Simulation summary

formula & space group & case & experiment & functional & result \\
\hline
SrCd6Zn4 & P-6m2 & - & - & r2SCAN & unit-cell parameter a 7.705 Å; c-axis lattice parameter 4.472 Å; mass density 7.393 g/cm^3; average nearest-neighbour interatomic distance 2.787 Å; average nearest-neighbor distance around Zn (CN = 8) 2.808 Å \\
MgCd3Hg3S7 & P1 & - & - & r2SCAN & unit-cell parameter a 4.155 Å; unit-cell edge length b 9.276 Å; c-axis lattice parameter 10.14 Å \\
Pt3O4 & Pm-3n & - & a = 5.585 Å (NaxPt3O4 type, X-ray powder diffraction); Pt3O4 (cubic): density 12.3 g/cm³ & r2SCAN & unit-cell parameter a 5.594 Å; mass density 12.31 g/cm^3; average nearest-neighbour interatomic distance 1.978 Å; minimum interatomic distance 1.978 Å \\
low-pressure magnesium boronitride & - & Ge on the Mg site (4-fold site), 1 of 24 replaced & - & HSE06 & unit-cell parameter a 3.576 Å; c-axis lattice parameter 15.79 Å; mean dopant–neighbour distance over the 4 closest atoms 2.224 Å; volumetric strain based on volume per atom 1.000 % \\
Zr$_2$TiGe$_2$ & P4/mbm, #127 & - & - & r2SCAN & unit-cell parameter a 6.967 Å; c-axis lattice parameter 3.803 Å; mass density 6.759 g/cm^3; average nearest-neighbour interatomic distance 2.672 Å; minimum interatomic distance 2.602 Å \\
delta-AuSn & P63/mmc & Ga substituting for Au, 25% Ga & - & r2SCAN & unit-cell parameter a 4.463 Å; c-axis lattice parameter 5.395 Å; mean dopant–neighbour distance over the 8 closest atoms 2.851 Å; volumetric strain based on volume per atom 1.132 % \\
RuB & - & (11-20) film, about 7 Å thick & - & PBEsol & unit-cell parameter a 2.840 Å; unit-cell edge length b 4.919 Å; average nearest-neighbour interatomic distance 2.081 Å; separation of the outermost nuclei along the surface normal 5.599 Å \\
Rh$_3$CuAl$_2$ & P4/mmm, #123 & Ga on the Al site, 1 of 8 replaced & - & r2SCAN & unit-cell parameter a 2.970 Å; c-axis lattice parameter 8.877 Å; mean dopant–neighbour distance over the 14 closest atoms 2.742 Å; volumetric strain based on volume per atom 0.186 % \\
Ru$_3$Co$_4$Ge$_2$Si$_2$ & P3m1, #156 & Mn on the Ru site (7-fold site), 1 of 9 replaced & - & r2SCAN & unit-cell parameter a 3.957 Å; c-axis lattice parameter 10.54 Å; mean dopant–neighbour distance over the 7 closest atoms 2.481 Å; volumetric strain based on volume per atom 0.182 % \\
In4AlAsSb4 & P1 & Mg substituting for In (site 2 of 4), 1 in 12 & - & r2SCAN & unit-cell parameter a 4.495 Å; unit-cell edge length b 6.373 Å; c-axis lattice parameter 11.93 Å; mean dopant–neighbour distance over the 4 closest atoms 2.782 Å; volumetric strain based on volume per atom -0.446 % \\
Nb$_3$Cu$_2$ & I4/mmm, #139 & - & - & r2SCAN & unit-cell parameter a 3.283 Å; c-axis lattice parameter 14.52 Å \\
TaNbCN & P3m1 & F substituting for N, 25% F & - & r2SCAN & unit-cell parameter a 2.999 Å; c-axis lattice parameter 5.828 Å; mean dopant–neighbour distance over the 6 closest atoms 2.340 Å; volumetric strain based on volume per atom 1.699 % \\
Cu$_2$Ga$_2$STe$_3$ & C2, #5 & Cd on the Cu site, 1 of 8 replaced & - & r2SCAN & unit-cell parameter a 13.12 Å; unit-cell edge length b 5.929 Å; c-axis lattice parameter 5.916 Å; average distance from the impurity site to its closest neighbour 2.570 Å; volumetric strain based on volume per atom 3.196 % \\
HfTi$_3$C$_3$N & R3m, #160 & Zr on the Hf site, 1 of 4 replaced & - & r2SCAN & unit-cell parameter a 3.117 Å; c-axis lattice parameter 30.32 Å; mean dopant–neighbour distance over the 6 closest atoms 2.252 Å; volumetric strain based on volume per atom 0.321 % \\
Ta$_2$CuS$_4$ & P3m1, #156 & N on the S site (site 4 of 4), 1 of 16 replaced & - & r2SCAN+D3(BJ) & unit-cell parameter a 3.330 Å; c-axis lattice parameter 12.56 Å; average distance from the impurity site to its closest neighbour 1.938 Å; volumetric strain based on volume per atom -1.472 % \\
Sn$_2$Ge$_3$Se$_4$Te & Cm, #8 & - & - & PBEsol & unit-cell parameter a 13.85 Å; unit-cell edge length b 4.077 Å; c-axis lattice parameter 10.09 Å \\